DFT results

r2SCAN+SOC predicts that a MoTaSi(010) slab (Ima2) (6.0 Å thick layer) has a work function φ of 4.01 eV.